Formula  Symmetry  Case  Theory  Remark  Result
(100) CoNi₂Si₆ surface  #139  slab thickness = 7.6 Å  PBE  -  work function 4.88 eV
(001) CoB surface  #62  slab thickness = 3.9 Å  r²SCAN  doubtful  density of states at the Fermi level 0.845 states/eV per atom
Ti3CoPd2Ge3  Amm2  (010) surface, 22.9 Å film  PBE  -  surface energy 1.88 J/m²
Fe3CoPdNi  Cm  (010) surface, 7.2 Å film  r²SCAN  -  work function 4.59 eV